{"formula": "nickel monosilicide", "case": "slab cut parallel to the (001) plane, t ≈ 8 Å, outermost Ni atoms replaced with Ti", "xc": "GGA-PBEsol", "mean distance to the closest neighbouring atom [Å]": 2.281, "separation of the outermost nuclei along the surface normal [Å]": 7.249, "first-neighbor distance from a substitutional site to the film's host atoms [Å]": 2.515}
{"formula": "orpiment (arsenic trisulfide)", "sg": "P21/c, #14", "case": "2D sheet, 2L", "xc": "r²SCAN+D3(BJ)", "mean distance to the closest neighbouring atom [Å]": 2.263, "separation of the outermost nuclei along the surface normal [Å]": 7.582, "average interlayer distance d [Å]": 4.879}
{"formula": "In", "sg": "Im-3m", "case": "(001) surface, 13.3 Å film", "xc": "GGA-PBE", "mean distance to the closest neighbouring atom [Å]": 3.285, "film thickness (nucleus to nucleus) [Å]": 11.32, "shortest interatomic contact [Å]": 3.275}
{"formula": "monoclinic AlGa", "sg": "Cm, #8", "case": "(010) face, thickness t = 5.9 Å", "xc": "GGA-PBEsol", "mean distance to the closest neighbouring atom [Å]": 2.753, "film thickness (nucleus to nucleus) [Å]": 4.749, "shortest interatomic contact [Å]": 2.719}
{"formula": "C49 titanium disilicide", "case": "(001) face, thickness t = 8.9 Å", "xc": "GGA-PBEsol", "mean distance to the closest neighbouring atom [Å]": 2.463, "film thickness (nucleus to nucleus) [Å]": 7.333, "shortest interatomic contact [Å]": 2.365}
{"formula": "tetragonal Al2AgCo", "sg": "P4/mmm, #123", "case": "(110) face, thickness t = 6.1 Å", "xc": "GGA-PBEsol", "mean distance to the closest neighbouring atom [Å]": 2.515, "film thickness (nucleus to nucleus) [Å]": 4.143, "shortest interatomic contact [Å]": 2.373}
{"formula": "tetragonal Al2CoPtRu2", "sg": "P4mm, #99", "case": "(110) face, thickness t = 4.1 Å", "xc": "GGA-PBE", "mean distance to the closest neighbouring atom [Å]": 2.442, "film thickness (nucleus to nucleus) [Å]": 2.389, "shortest interatomic contact [Å]": 2.341}
{"formula": "hexagonal indium nitride", "case": "(10-10) face, thickness t = 9.3 Å", "xc": "r²SCAN", "mean distance to the closest neighbouring atom [Å]": 2.099, "film thickness (nucleus to nucleus) [Å]": 7.182, "shortest interatomic contact [Å]": 2.045}